Calculations on AgSeO2F (P21/m) with HSE06 yield a formation energy from the elements of -0.86 eV atom⁻¹. With MACE-MPA-0+D3(BJ) (machine-learned potential), we obtain for Ca1 Lu2 O4 (Fd-3m) a polycrystalline longitudinal sound velocity of 5.047 km s⁻¹, a S-wave velocity of the polycrystalline material of 2.588 km s⁻¹ and a Debye temperature (elastic) of 352.0 K. With r2SCAN, we obtain for rock salt yttrium monoselenide (Fm-3m) an electronic density of states near the Fermi level (within about 0.2 eV) of 0.484 states/eV per atom and an average electron speed at the Fermi level of 8.772 10⁵ m/s. Calculations on Sr4ZnCdSi4O2S12 (P-4) with MACE-MPA-0 (machine-learned potential) yield a second-order elastic constant C44 of 13.42 GPa, a Poisson's ratio (Hill) of 0.307, a polycrystalline longitudinal sound velocity of 4.594 km s⁻¹, a S-wave velocity of the polycrystalline material of 2.423 km s⁻¹ and a Debye temperature (elastic) of 281.7 K. With HSE06, we obtain for Ge1 Ni2 Pd2 Sn1 (C2/m) a formation energy from the elements of -0.48 eV atom⁻¹. With r2SCAN, we obtain for Al4 Ga1 Zn3 (R-3m) (applied [1-100]–[11-20] shear of +1.2%) a ⟨dNN⟩ of 2.744 Å, a shortest Zn nearest-neighbour distance of 2.744 Å and a maximum first-shell Zn–neighbour separation r_max of 2.874 Å. Calculations on MgHf2N (R-3m) (started as R-3m) with RPA@r2SCAN yield a formation energy from the elements of -0.83 eV atom⁻¹. Calculations on Ba1 N1 O2 Ta1 (P4/mmm) with HSE06@PBE yield a calculated smallest valence-to-conduction band gap at the same k-point of 1.669 eV. Calculations on Al3 Ga5 S3 Se5 (P3m1) with SevenNet-l3i5+D3(BJ) (machine-learned potential) yield an isotropic shear modulus μ (Hill approximation) of 13.56 GPa, an aggregate Young's modulus Y (VRH) of 35.50 GPa, a second-order elastic constant C11 of 89.07 GPa, a second-order elastic constant C12 of 35.99 GPa, a second-order elastic constant C13 of 8.82 GPa and a second-order elastic constant C33 of 35.17 GPa. With PBEsol, we obtain for Au1 Sr2 Zn1 (P21/m) (using the Sr2RhZn cell parameters) an electronic density of states near the Fermi level (within about 0.2 eV) of 0.595 states/eV per atom. Calculations on Al4 Co2 Cu1 Ru1 (I4/mmm) (biaxial ε∥ = -1.5%, (001) plane) with PBEsol yield an electronic density of states near the Fermi level (within about 0.2 eV) of 0.305 states/eV per atom, an E(ε) − E(0) of 4.038 meV atom⁻¹ and an average in-plane stress (tensile positive) of -3.722 GPa. Calculations on Co4 Cr1 Ga3 (P4/mmm) with LDA yield a second-order elastic constant C13 of 213.3 GPa, a second-order elastic constant C33 of 261.6 GPa, a second-order elastic constant C44 of 135.5 GPa, a largest on-site spin moment of 1.385 μB, a magnetocrystalline anisotropy energy (MAE, easy axis positive) of 0.032 meV atom⁻¹ and a magnetocrystalline anisotropy energy density (positive for an easy axis) of 0.467 MJ/m³. With MACE-MPA-0 (machine-learned potential), we obtain for Cr3FeAl4 (P4/mmm) (remark: not the ground state; without LO-TO splitting) a highest phonon wavenumber at q = 0 (without LO–TO splitting) of 293 1/cm. Calculations on tantalum monophosphide (I41md) (biaxial ε∥ = -1.5%, (100) plane) with PBEsol yield a R at 589 nm of 51.25 %, a RI at 589 nm of 4.392, a RI at 193 nm of 2.567 and an imaginary refractive index (193 nm) of 2.844. Calculations on Nb2MoVS8 (Pmm2) with rVV10 yield an electronic density of states near the Fermi level (within about 0.4 eV) of 0.488 states/eV per atom and a largest on-site spin moment of 1.021 μB. With r2SCAN, we obtain for Ga1 In5 P4 Sb2 (Pmm2) a formation energy from the elements of -0.28 eV atom⁻¹.